Relaxed structures from a DFT study of interstitial O near the interface of Al2O3 on GaN(0001)

They can include metastable forms and reference structures, such as a clean host or a free molecule. Learned potentials proposed many of the starting structures, and made any amorphous part.

A periodic cell (Al52Ga75H4N75O80), relaxed in r2SCAN:
286
Lattice="11.4785 0 0 -0.4415 11.47 0 -0.3313 -0.3754 23.6772" pbc="T T T"
N 2.55 3.979 0.009
N 10.922 4.774 0.04
N 7.865 5.496 0.032
N 0.796 10.115 0.001
N 8.738 2.456 0.104
N 4.765 6.255 0.136
N 6.963 8.553 0.147
N 6.544 0.177 0.228
N 0.337 1.695 0.182
N 1.689 7.068 0.204
N 3.916 9.386 0.155
N 10.032 7.833 0.261
N 9.157 10.887 0.283
Ga 1.209 5.191 0.647
Ga 5.164 1.487 0.671
Ga 2.163 2.194 0.69
Ga 7.357 3.739 0.673
Ga 4.308 4.467 0.732
Ga 3.523 7.587 0.737
Ga 2.549 10.633 0.728
Ga 10.472 3.015 0.755
Ga 9.587 6 0.783
Ga 6.563 6.747 0.768
Ga 0.319 8.39 0.751
Ga 5.676 9.835 0.82
Ga 10.966 11.349 0.793
Ga 8.303 0.734 0.851
Ga 8.685 9.082 0.885
N 1.209 5.18 2.547
N 5.188 1.448 2.661
N 2.117 2.2 2.663
N 10.5 2.977 2.711
N 7.396 3.734 2.672
N 4.298 4.498 2.702
N 9.631 6.018 2.742
N 6.532 6.786 2.73
N 3.477 7.584 2.675
N 0.345 8.368 2.684
N 2.546 10.624 2.696
N 10.958 11.379 2.735
N 8.292 0.693 2.776
N 8.735 9.086 2.809
N 5.656 9.859 2.757
Ga 1.676 7.021 2.938
Ga 3.434 0.94 3.339
Ga 5.636 3.226 3.33
Ga 2.529 3.993 3.344
Ga 6.511 0.191 3.365
Ga 0.354 1.705 3.352
Ga 8.73 2.489 3.367
Ga 10.972 4.757 3.377
Ga 7.854 5.503 3.357
Ga 4.755 6.278 3.352
Ga 10.087 7.801 3.388
Ga 6.963 8.568 3.403
Ga 3.874 9.362 3.362
Ga 0.803 10.117 3.393
Ga 9.184 10.884 3.397
O 1.456 6.439 4.627
N 6.52 0.19 5.315
N 3.429 0.925 5.301
N 0.344 1.697 5.316
N 8.728 2.463 5.324
N 5.638 3.235 5.293
N 2.538 3.953 5.324
N 7.858 5.521 5.312
N 4.75 6.3 5.311
N 10.084 7.812 5.344
N 6.969 8.587 5.348
N 3.887 9.371 5.316
N 0.78 10.128 5.342
N 9.185 10.879 5.348
N 10.924 4.715 5.352
Ga 5.186 1.453 5.948
Ga 4.301 4.503 5.932
N 1.692 7.151 5.874
Ga 11.387 -0.068 5.996
Ga 8.287 0.679 5.964
Ga 2.109 2.178 5.979
Ga 10.488 2.946 5.987
Ga 7.405 3.74 5.951
Ga 9.626 6.02 5.973
Ga 6.536 6.791 5.952
Ga 3.523 7.614 6.045
Ga 8.746 9.088 5.977
Ga 5.648 9.884 5.962
Ga 2.548 10.623 5.981
Ga 1.194 5.143 6.081
Ga 0.289 8.411 6.098
N 8.294 0.666 7.917
N 5.175 1.452 7.897
N 2.097 2.189 7.944
N 7.415 3.739 7.903
N 4.308 4.514 7.88
N 9.613 6.022 7.929
N 6.544 6.81 7.899
N 8.762 9.088 7.929
N 5.634 9.886 7.911
N 2.534 10.624 7.935
N -0.074 -0.091 7.956
N 10.51 2.943 7.952
N 1.205 5.213 8.047
N 3.464 7.593 7.985
N 0.321 8.348 8.036
Ga 8.731 2.446 8.549
Ga 5.634 3.236 8.507
Ga 4.782 6.292 8.524
Ga 6.975 8.616 8.521
Ga 6.514 0.205 8.559
Ga 3.425 0.927 8.592
Ga 0.347 1.67 8.641
Ga 2.581 3.955 8.581
Ga 10.885 4.733 8.617
Ga 7.846 5.526 8.562
Ga 1.675 7.05 8.567
Ga 10.05 7.787 8.625
Ga 3.873 9.382 8.582
Ga 9.195 10.877 8.584
Ga 0.792 10.106 8.66
N 5.634 3.254 10.434
N 4.788 6.313 10.44
N 6.49 0.249 10.505
N 3.401 0.925 10.549
N 8.737 2.449 10.487
N 2.609 3.967 10.537
N 7.816 5.531 10.526
N 6.99 8.664 10.455
N 3.857 9.386 10.516
N 9.219 10.885 10.533
N 0.346 1.638 10.64
N 10.866 4.739 10.585
N 1.698 7.029 10.571
N 10.061 7.75 10.572
N 0.807 10.032 10.616
Ga 1.225 5.215 11.006
Ga 7.392 3.718 11.056
Ga 4.382 4.551 11.09
Ga 6.517 6.867 11.084
Ga 3.489 7.586 11.093
Ga 8.771 9.112 11.109
Ga 5.641 9.925 11.073
Ga 8.28 0.667 11.183
Ga 5.151 1.521 11.17
Ga 2.126 2.208 11.225
Ga 10.47 2.923 11.156
Ga 2.542 10.62 11.236
Ga 9.53 6.016 11.296
Ga 0.342 8.237 11.26
Ga -0.514 11.277 11.318
H 8.311 0.607 12.716
O 1.101 5.03 12.842
O 6.591 7.387 12.846
O 4.804 1.933 12.943
O 7.314 3.375 12.881
O 4.773 4.777 12.933
O 3.887 7.511 12.897
O 9.073 8.976 12.939
O 5.359 9.998 12.89
O 1.826 2.45 13.063
O 10.387 2.999 13.093
O 9.028 6.133 13.148
O -0.253 10.725 13.114
O 2.564 10.852 13.118
O 0.224 7.864 13.176
Al 5.599 3.307 13.749
Al 8.147 7.679 13.677
Al 0.498 3.597 13.793
Al 5.303 8.379 13.812
Al 8.719 2.903 13.892
Al 4.027 6.071 13.924
Al 0.836 6.384 13.937
Al 4.183 10.887 13.937
Al 10.572 9.215 14.079
Al 1.131 11.16 14.324
Al 2.818 2.415 14.553
O 8.635 1.329 14.752
O -0.298 5.241 14.825
O 2.424 6.202 14.764
Al 9.335 5.735 14.921
O 6.965 8.62 14.866
O 5.511 0.478 15.02
O 4.108 3.595 15.006
O 4.254 9.416 14.973
O 5.082 6.854 15.071
O 9.643 7.625 15.112
O 0.401 0.8 15.181
O 6.641 2.98 15.232
O 8.972 4.015 15.192
O 0.711 9.642 15.241
O 9.439 10.25 15.234
O 3.011 0.769 15.255
Al 10.13 0.509 15.371
O 1.336 3.169 15.371
Al 7.006 1.175 15.594
O 7.529 5.943 15.662
Al 7.956 9.641 15.955
Al 6.5 7.317 16.134
Al 7.454 4.223 16.292
Al 4.476 0.849 16.507
Al 2.417 6.498 16.509
Al 0.605 1.982 16.64
Al -0.155 5.063 16.623
O 7.236 11.094 16.559
Al 4.336 3.966 16.731
Al 4.069 9.158 16.66
O 10.3 1.459 16.84
O 2.583 8.221 16.85
O 0.743 6.498 16.904
Al 0.974 9.112 16.893
O 9.733 5.821 16.968
Al 9.62 7.609 17.023
O 7.969 8.271 17.094
O 6.132 1.446 17.212
O 3.801 2.378 17.299
O 5.914 4.533 17.366
O 3.223 5.221 17.42
O 5.325 8.057 17.352
O 10.767 8.901 17.438
O -0.009 3.567 17.518
O 3.972 10.752 17.454
O 8.488 3.821 17.779
Al 9.529 2.454 18.038
Al 7.128 0.368 18.078
O 1.466 1.402 18.122
O 1.554 9.865 18.473
Al 9.058 5.36 18.697
O 8.473 1.183 18.768
Al 3.342 2.333 19.005
O 9.698 7.219 19.005
Al 5.071 7.681 19.065
Al 10.262 9.305 19.118
Al 1.523 -0.01 19.2
Al 5.898 4.646 19.192
O 5.896 10.791 19.248
O 8.671 10.123 19.344
Al 4.083 10.655 19.348
O -0.637 11.018 19.317
Al 0.315 3.444 19.37
O 2.149 3.673 19.364
Al 2.923 5.33 19.364
O 4.648 6.014 19.425
O 3.742 8.812 19.425
O 10.544 2.194 19.501
O 10.692 4.943 19.484
O 1.668 6.646 19.454
O 3.391 0.603 19.575
Al 1.937 8.451 19.642
Al 9.851 0.496 19.679
O 4.837 3.269 19.667
O 7.531 5.226 19.696
Al -0.196 6.667 19.811
O 6.497 8.097 19.935
Al 7.106 9.691 19.864
O 0.113 8.507 20.073
O 1.582 -0.265 21.125
O 6.72 2.04 21.344
O 0.533 3.599 21.288
O 3.044 5.141 21.284
O 3.981 10.631 21.307
O 9.319 0.624 21.412
O 3.423 2.274 21.506
O 8.929 3.841 21.543
O 5.811 4.758 21.519
O 10.781 6.325 21.545
O 2.037 8.662 21.459
Al 5.252 2.927 21.555
Al 7.597 5.13 21.645
O 7.235 9.76 21.635
Al 3.169 0.456 21.669
O 8.01 6.918 21.715
O 4.828 7.642 21.732
O 10.016 9.265 21.722
Al 0.471 9.608 21.74
Al 2.243 3.627 21.805
Al 10.583 4.508 21.831
Al 8.335 2.12 21.893
Al 6.628 8.071 21.887
Al 4.486 5.889 21.952
Al 3.669 9.013 21.98
Al 9.617 7.526 22.116
Al 8.759 10.477 22.144
H -0.015 1.299 22.838
H 6.249 -0.222 22.883
H 1.363 6.752 22.861
N 3.099 0.515 23.639
N 5.264 2.865 23.643

A periodic cell (Al52Ga75H4N75O80, charge +2), relaxed in r2SCAN:
286
Lattice="11.4785 0 0 -0.4415 11.47 0 -0.3313 -0.3754 23.6772" pbc="T T T"
N 7.84 5.494 0.028
N 0.785 10.081 0.03
N 8.722 2.447 0.09
N 2.517 3.998 0.07
N 10.936 4.781 0.117
N 4.737 6.261 0.15
N 6.952 8.55 0.145
N 6.526 0.162 0.218
N 0.327 1.673 0.165
N 1.67 7.054 0.249
N 3.894 9.358 0.178
N 10.03 7.833 0.284
N 9.145 10.884 0.277
Ga 5.149 1.474 0.646
Ga 7.341 3.73 0.64
Ga 2.151 2.177 0.66
Ga 10.459 2.986 0.711
Ga 4.312 4.463 0.713
Ga 6.537 6.749 0.748
Ga 2.536 10.617 0.726
Ga 8.284 0.722 0.826
Ga 1.216 5.233 0.765
Ga 9.548 6.011 0.758
Ga 3.474 7.568 0.79
Ga 0.328 8.355 0.809
Ga 5.655 9.82 0.809
Ga 10.957 11.325 0.778
Ga 8.669 9.083 0.868
N 5.175 1.429 2.647
N 2.105 2.175 2.641
N 10.486 2.944 2.689
N 7.389 3.72 2.653
N 4.313 4.484 2.685
N 9.581 6.023 2.733
N 6.51 6.786 2.719
N 3.421 7.552 2.739
N 2.529 10.605 2.703
N 10.946 11.365 2.732
N 8.274 0.68 2.761
N 1.212 5.243 2.756
N 0.338 8.325 2.756
N 8.712 9.086 2.8
N 5.633 9.844 2.755
Ga 10.888 4.732 3.199
Ga 6.494 0.173 3.344
Ga 3.429 0.915 3.319
Ga 0.353 1.683 3.324
Ga 8.704 2.468 3.33
Ga 5.637 3.197 3.298
Ga 2.574 3.933 3.279
Ga 7.805 5.49 3.322
Ga 4.747 6.267 3.332
Ga 1.661 7.054 3.344
Ga 10.046 7.808 3.364
Ga 6.944 8.564 3.386
Ga 3.858 9.344 3.357
Ga 0.787 10.104 3.391
Ga 9.169 10.88 3.376
O 10.841 4.722 5.218
N 6.509 0.165 5.301
N 3.42 0.913 5.291
N 0.351 1.704 5.3
N 8.731 2.464 5.298
N 5.647 3.202 5.266
N 2.575 3.93 5.255
N 7.814 5.506 5.284
N 4.732 6.282 5.298
N 1.621 6.994 5.321
N 10.061 7.796 5.33
N 6.962 8.581 5.336
N 3.846 9.323 5.321
N 0.774 10.081 5.348
N 9.185 10.88 5.332
Ga 1.221 5.163 5.671
Ga 8.273 0.663 5.941
Ga 5.184 1.43 5.932
Ga 7.396 3.725 5.933
Ga 4.347 4.485 5.898
Ga 6.495 6.803 5.936
Ga 5.621 9.855 5.942
Ga 11.389 -0.095 5.982
Ga 2.118 2.175 5.962
Ga 10.471 2.876 5.967
Ga 9.497 6.09 5.959
Ga 3.402 7.54 5.951
Ga 0.336 8.3 6.003
Ga 8.732 9.102 5.966
Ga 2.539 10.61 5.966
N 0.713 5.14 7.546
N 4.462 4.5 7.837
N -0.071 -0.053 7.94
N 8.294 0.668 7.895
N 5.184 1.443 7.883
N 2.127 2.219 7.926
N 10.507 2.967 7.906
N 7.458 3.742 7.881
N 9.462 6.092 7.886
N 6.494 6.85 7.879
N 3.406 7.581 7.913
N 8.766 9.115 7.916
N 5.634 9.885 7.891
N 2.528 10.623 7.919
N 0.339 8.314 7.966
N 1.669 5.356 8.34
Ga 8.722 2.427 8.545
Ga 5.72 3.2 8.502
Ga 4.759 6.311 8.507
Ga 6.979 8.634 8.519
Ga 6.517 0.197 8.553
Ga 3.441 0.909 8.587
Ga 0.374 1.707 8.642
Ga 2.872 3.843 8.61
Ga 10.574 4.76 8.617
Ga 7.738 5.555 8.567
Ga 10.041 7.819 8.614
Ga 3.885 9.393 8.551
Ga 0.774 10.128 8.626
Ga 9.2 10.897 8.582
Ga 1.729 7.311 8.805
N 5.653 3.265 10.421
N 4.779 6.344 10.424
N 6.995 8.684 10.446
N 6.502 0.265 10.494
N 3.409 0.94 10.534
N 8.756 2.469 10.469
N 2.645 3.98 10.525
N 10.863 4.778 10.515
N 7.808 5.551 10.519
N 3.866 9.399 10.484
N 9.226 10.907 10.523
N 0.359 1.671 10.622
N 10.074 7.776 10.556
N 0.8 10.051 10.581
N 1.713 7.117 10.703
Ga 1.238 5.25 10.958
Ga 7.407 3.732 11.064
Ga 4.425 4.579 11.106
Ga 6.516 6.895 11.094
Ga 8.77 9.136 11.115
Ga 5.648 9.945 11.077
Ga 8.289 0.685 11.185
Ga 5.163 1.533 11.17
Ga 2.139 2.217 11.236
Ga 10.483 2.948 11.157
Ga 3.53 7.631 11.159
Ga 2.543 10.631 11.221
Ga -0.069 -0.169 11.315
Ga 9.524 6.055 11.304
Ga 0.316 8.301 11.342
H 8.323 0.631 12.714
O 1.062 5.051 12.79
O 6.607 7.41 12.847
O 4.797 1.963 12.925
O 7.326 3.373 12.872
O 4.814 4.804 12.926
O 3.922 7.531 12.931
O 9.083 8.985 12.932
O 5.349 10.017 12.883
O 1.836 2.483 13.052
O 10.39 3.026 13.068
O 9.041 6.142 13.138
O -0.24 10.727 13.095
O 2.563 10.846 13.092
O 0.211 7.88 13.206
Al 8.161 7.693 13.694
Al 5.61 3.314 13.756
Al 0.498 3.624 13.795
Al 5.325 8.408 13.839
Al 8.724 2.911 13.898
Al 4.056 6.077 13.943
Al 0.842 6.386 13.934
Al 4.171 10.909 13.946
Al 10.571 9.227 14.108
Al 1.137 11.163 14.325
Al 2.829 2.425 14.55
O 8.652 1.335 14.747
O 2.437 6.189 14.74
O -0.281 5.233 14.815
Al 9.344 5.742 14.929
O 6.972 8.639 14.87
O 5.529 0.501 15.005
O 4.12 3.617 14.987
O 4.268 9.443 14.982
O 5.096 6.869 15.09
O 9.634 7.636 15.105
O 0.412 0.808 15.178
O 3.036 0.758 15.211
O 6.66 2.99 15.223
O 8.982 4.025 15.188
O 0.705 9.647 15.239
O 9.441 10.262 15.235
Al 10.142 0.52 15.382
O 1.35 3.172 15.361
Al 7.024 1.184 15.597
O 7.538 5.956 15.657
Al 7.96 9.658 15.966
Al 6.512 7.33 16.152
Al 7.459 4.235 16.292
Al 4.497 0.856 16.5
Al 2.433 6.511 16.491
Al 0.617 2.001 16.645
Al -0.137 5.085 16.627
O 7.246 11.113 16.568
Al 4.338 3.979 16.723
Al 4.078 9.177 16.671
O 10.319 1.473 16.846
O 0.747 6.545 16.848
O 2.599 8.231 16.834
Al 0.975 9.087 16.887
O 9.745 5.83 16.956
Al 9.617 7.613 17.032
O 7.969 8.282 17.098
O 6.138 1.461 17.208
O 3.797 2.382 17.261
O 5.914 4.541 17.361
O 3.213 5.223 17.409
O 5.332 8.075 17.362
O 10.761 8.907 17.433
O 0.013 3.586 17.518
O 3.972 10.772 17.462
O 8.494 3.834 17.774
Al 9.531 2.465 18.039
Al 7.125 0.385 18.088
O 1.512 1.412 18.123
O 1.548 9.855 18.469
Al 9.053 5.368 18.699
O 8.477 1.196 18.77
Al 3.265 2.32 18.945
O 9.688 7.218 19.002
Al 5.062 7.684 19.07
Al 10.267 9.322 19.108
Al 1.526 -0.019 19.199
Al 5.876 4.642 19.189
O 5.896 10.8 19.255
O -0.637 11.036 19.294
Al 0.298 3.475 19.386
O 2.122 3.684 19.363
Al 2.91 5.329 19.366
O 4.632 6.017 19.425
O 1.652 6.648 19.443
O 3.736 8.819 19.431
O 8.677 10.13 19.363
Al 4.083 10.66 19.361
O 10.55 2.207 19.501
O 10.686 4.959 19.48
O 3.382 0.609 19.602
Al 1.931 8.45 19.646
Al 9.855 0.507 19.677
O 4.787 3.273 19.653
O 7.519 5.214 19.7
Al -0.208 6.674 19.822
O 6.493 8.096 19.939
Al 7.104 9.691 19.861
O 0.1 8.513 20.079
O 1.567 -0.282 21.133
O 6.713 2.076 21.325
O 0.52 3.614 21.317
O 3.021 5.147 21.3
O 3.97 10.625 21.324
O 9.319 0.633 21.411
Al 5.221 2.933 21.52
O 5.789 4.764 21.522
O 2.026 8.644 21.47
O 3.395 2.286 21.555
O 8.942 3.856 21.578
Al 7.584 5.131 21.624
O 10.782 6.328 21.568
O 7.228 9.761 21.635
Al 3.155 0.457 21.656
O 8.011 6.917 21.726
O 4.822 7.644 21.74
O 10.017 9.266 21.744
Al 2.224 3.642 21.841
Al 0.464 9.589 21.75
Al 8.329 2.128 21.871
Al 10.59 4.523 21.886
Al 6.622 8.07 21.875
Al 4.466 5.897 21.956
Al 3.654 9.003 21.993
Al 9.616 7.532 22.129
Al 8.753 10.479 22.13
H -0.024 1.264 22.82
H 6.23 -0.248 22.874
H 1.333 6.703 22.905
N 3.083 0.499 23.639
N 5.252 2.854 23.636

A periodic cell (Al52Ga75H4N75O80), relaxed in r2SCAN:
286
Lattice="11.4785 0 0 -0.4415 11.47 0 -0.3313 -0.3754 23.6772" pbc="T T T"
N 7.848 5.5 0.023
N 0.788 10.093 0.025
N 8.728 2.454 0.09
N 2.52 4.008 0.072
N 10.943 4.789 0.106
N 4.743 6.268 0.143
N 6.958 8.557 0.141
N 6.531 0.175 0.219
N 0.331 1.684 0.169
N 1.678 7.066 0.238
N 3.9 9.372 0.175
N 10.036 7.838 0.279
N 9.149 10.89 0.278
Ga 5.151 1.485 0.66
Ga 2.153 2.192 0.682
Ga 10.465 3 0.727
Ga 7.346 3.738 0.653
Ga 4.312 4.474 0.728
Ga 2.538 10.63 0.734
Ga 8.291 0.731 0.837
Ga 1.218 5.247 0.773
Ga 9.559 6.014 0.769
Ga 6.545 6.754 0.756
Ga 3.482 7.578 0.792
Ga 0.334 8.365 0.813
Ga 5.663 9.831 0.814
Ga 10.961 11.337 0.79
Ga 8.676 9.086 0.878
N 5.174 1.443 2.65
N 2.105 2.2 2.65
N 10.49 2.959 2.692
N 7.388 3.729 2.654
N 4.309 4.497 2.687
N 1.213 5.266 2.736
N 9.59 6.027 2.73
N 6.521 6.793 2.716
N 3.438 7.57 2.726
N 0.344 8.34 2.747
N 2.532 10.626 2.7
N 10.95 11.379 2.735
N 8.28 0.69 2.764
N 8.72 9.092 2.802
N 5.645 9.857 2.75
Ga 10.905 4.744 3.244
Ga 3.424 0.939 3.341
Ga 0.354 1.699 3.347
Ga 5.632 3.215 3.318
Ga 2.559 3.969 3.319
Ga 7.817 5.498 3.342
Ga 4.753 6.278 3.344
Ga 6.497 0.187 3.356
Ga 8.709 2.481 3.35
Ga 1.676 7.069 3.353
Ga 10.058 7.81 3.379
Ga 6.951 8.571 3.399
Ga 3.865 9.364 3.36
Ga 0.791 10.114 3.403
Ga 9.175 10.887 3.391
O 10.831 4.718 5.209
N 6.507 0.183 5.302
N 3.406 0.948 5.301
N 0.348 1.713 5.308
N 8.728 2.47 5.303
N 5.636 3.22 5.275
N 2.546 3.984 5.266
N 7.829 5.509 5.291
N 4.747 6.293 5.295
N 1.67 7.054 5.287
N 10.075 7.791 5.332
N 6.969 8.586 5.34
N 3.862 9.366 5.307
N 0.778 10.096 5.348
N 9.187 10.882 5.338
Ga 1.221 5.263 5.838
Ga 5.174 1.447 5.948
Ga 4.318 4.502 5.922
Ga 3.432 7.579 5.949
Ga -0.083 -0.086 5.998
Ga 8.274 0.669 5.956
Ga 2.101 2.233 5.997
Ga 10.475 2.887 6.006
Ga 7.392 3.73 5.951
Ga 9.534 6.072 5.99
Ga 6.507 6.799 5.952
Ga 0.359 8.297 6.015
Ga 8.748 9.093 5.978
Ga 5.631 9.87 5.954
Ga 2.54 10.635 5.978
N 0.618 5.13 7.537
N -0.069 -0.081 7.948
N 8.268 0.629 7.899
N 5.169 1.442 7.894
N 10.415 2.849 7.926
N 7.418 3.722 7.893
N 4.392 4.5 7.853
N 9.443 6.051 7.902
N 6.489 6.831 7.888
N 3.467 7.642 7.885
N 8.778 9.085 7.921
N 5.647 9.887 7.893
N 2.531 10.636 7.924
N 2.104 2.225 7.952
N 0.361 8.311 7.962
Ga 5.663 3.215 8.511
Ga 10.634 4.677 8.548
Ga 4.732 6.31 8.503
Ga 6.982 8.616 8.514
Ga 3.892 9.4 8.548
Ga 6.502 0.19 8.555
Ga 3.416 0.929 8.598
Ga 0.349 1.693 8.644
Ga 8.674 2.389 8.562
N 1.59 5.365 8.599
Ga 7.737 5.531 8.576
Ga 10.073 7.764 8.594
Ga 0.785 10.1 8.626
Ga 9.198 10.876 8.577
Ga 2.744 3.909 8.675
Ga 1.773 7.214 8.712
N 5.658 3.252 10.432
N 4.771 6.327 10.429
N 6.997 8.667 10.445
N 6.497 0.249 10.495
N 3.408 0.919 10.55
N 8.73 2.431 10.491
N 10.806 4.732 10.495
N 7.788 5.534 10.53
N 10.078 7.753 10.546
N 3.875 9.395 10.489
N 9.224 10.89 10.521
N 0.36 1.659 10.637
N 2.694 3.918 10.63
N 0.799 10.05 10.586
N 1.727 7.132 10.69
Ga 1.23 5.225 10.768
Ga 10.468 2.936 11.136
Ga 7.403 3.714 11.068
Ga 4.419 4.556 11.125
Ga 6.503 6.878 11.086
Ga 3.511 7.618 11.142
Ga 8.783 9.111 11.09
Ga 5.65 9.93 11.065
Ga 8.28 0.656 11.191
Ga 5.161 1.522 11.163
Ga 2.545 10.617 11.217
Ga -0.068 -0.173 11.301
Ga 2.148 2.205 11.268
Ga 9.527 6.016 11.267
Ga 0.335 8.276 11.299
H 8.308 0.574 12.723
O 1.026 5.028 12.713
O 6.601 7.403 12.846
O 4.839 1.921 12.936
O 7.33 3.365 12.889
O 3.93 7.53 12.926
O 9.083 8.984 12.923
O 5.368 10.011 12.883
O 4.839 4.797 12.954
O 1.816 2.437 13.102
O 10.383 2.999 13.071
O 9.032 6.139 13.127
O -0.246 10.739 13.099
O 2.57 10.859 13.107
O 0.208 7.89 13.196
Al 0.492 3.626 13.749
Al 8.162 7.688 13.669
Al 5.612 3.299 13.753
Al 0.841 6.361 13.84
Al 5.324 8.4 13.823
Al 8.736 2.902 13.888
Al 4.053 6.075 13.931
Al 4.192 10.905 13.922
Al 10.579 9.227 14.073
Al 1.136 11.183 14.311
Al 2.785 2.44 14.6
O 2.417 6.177 14.714
O 8.641 1.335 14.759
O -0.291 5.253 14.785
Al 9.343 5.738 14.9
O 6.97 8.627 14.869
O 5.514 0.486 15.024
O 4.102 3.602 15
O 4.267 9.438 14.972
O 5.08 6.86 15.1
O 9.628 7.626 15.101
O 0.397 0.817 15.174
O 6.64 2.986 15.246
O 8.984 4.017 15.189
O 0.715 9.674 15.24
O 9.442 10.249 15.229
O 3.003 0.782 15.26
Al 10.131 0.507 15.371
O 1.299 3.207 15.388
Al 7.01 1.181 15.601
O 7.534 5.944 15.663
Al 7.961 9.645 15.959
Al 6.508 7.32 16.141
Al 7.466 4.228 16.294
Al 4.479 0.849 16.504
Al 2.416 6.484 16.469
Al 0.591 1.976 16.642
Al -0.145 5.027 16.584
O 7.245 11.1 16.567
Al 4.355 3.975 16.724
Al 4.066 9.16 16.654
O 2.576 8.214 16.822
O 10.305 1.413 16.865
O 0.764 6.436 16.921
Al 0.986 9.129 16.882
O 9.75 5.815 16.955
Al 9.626 7.598 17.006
O 7.978 8.273 17.098
O 6.129 1.444 17.219
O 3.804 2.386 17.281
O 5.925 4.536 17.376
O 3.242 5.23 17.404
O 5.33 8.074 17.359
O 10.783 8.883 17.427
O -0.072 3.539 17.525
O 3.961 10.755 17.458
O 8.496 3.821 17.78
Al 9.561 2.467 18.035
Al 7.136 0.378 18.086
O 1.494 1.407 18.12
O 1.557 9.866 18.473
Al 9.064 5.361 18.688
O 8.479 1.2 18.773
Al 3.285 2.332 18.964
O 9.698 7.218 19
Al 5.063 7.685 19.064
Al 10.263 9.3 19.1
Al 1.52 -0.013 19.202
Al 5.887 4.646 19.199
O 2.118 3.691 19.334
O 8.674 10.121 19.346
Al 4.079 10.659 19.35
O 5.896 10.796 19.251
O -0.639 11.017 19.295
Al 0.298 3.464 19.389
Al 2.916 5.331 19.352
O 4.639 6.019 19.43
O 3.736 8.817 19.427
O 10.556 2.19 19.52
O 10.69 4.95 19.49
O 1.667 6.651 19.465
O 3.384 0.613 19.595
Al 1.933 8.452 19.646
Al 9.853 0.497 19.672
O 4.796 3.279 19.666
O 7.532 5.217 19.701
Al -0.197 6.668 19.811
O 6.493 8.094 19.937
Al 7.105 9.688 19.856
O 0.105 8.511 20.075
O 1.566 -0.271 21.131
O 6.718 2.081 21.329
O 0.532 3.615 21.314
O 3.032 5.138 21.293
O 3.969 10.631 21.317
O 9.314 0.626 21.408
O 3.392 2.291 21.543
Al 5.229 2.941 21.538
O 5.8 4.772 21.517
O 2.029 8.659 21.468
O 8.949 3.856 21.574
Al 7.595 5.135 21.631
O 10.788 6.332 21.561
O 7.232 9.762 21.629
Al 3.155 0.463 21.662
O 8.017 6.924 21.721
O 4.822 7.65 21.737
O 10.018 9.269 21.736
Al 0.464 9.598 21.752
Al 8.335 2.13 21.875
Al 2.228 3.648 21.859
Al 10.598 4.526 21.882
Al 6.625 8.072 21.879
Al 4.47 5.901 21.954
Al 3.657 9.012 21.997
Al 9.623 7.534 22.129
Al 8.754 10.479 22.137
H -0.017 1.278 22.825
H 6.234 -0.229 22.875
H 1.339 6.717 22.894
N 3.085 0.513 23.638
N 5.253 2.865 23.632
